formula & symmetry & case & method & remark & result \\
\hline
AlGaO3 & C2/c & -1.6% biaxial strain in the (001) plane & SOGGA & - & hole mass (harmonic mean over directions) 1.946 m_e \\
NbMnGa & P63/mmc & - & rMGGAC & - & density of states within about 0.2 eV of the Fermi level 0.494 states/eV per atom; largest spin moment on one atom 3.419 μB \\
Co2Al3 & I4/mmm & at 4.5 GPa & HSE06 hybrid DFT & - & theoretical band gap 0.00 eV \\
Sc2LiCu2 & I4/mmm & - & HSE06 hybrid DFT & - & volume 17.8 Å³/atom \\
Mn2N & P-31m & - & DFT (PBEsol) & - & formation energy -0.41 eV/atom \\
Co5PbGe & P4/mmm & - & HSE06 hybrid DFT & doubtful: the cell isn't fully relaxed & formation energy 0.17 eV/atom \\
TiCuAgF8 & P3m1 & at 12 GPa & PBEsol+DMFT & - & largest lasting moment of a d shell in the paramagnet 0.977 μB; largest instantaneous moment of a d shell 0.992 μB; mass enhancement of the quasiparticles 1.000 \\
SrZnGe2O6 & R-3 & - & PBEsol+D3 & doubtful & hole mass (harmonic mean over directions) 1.984 m_e \\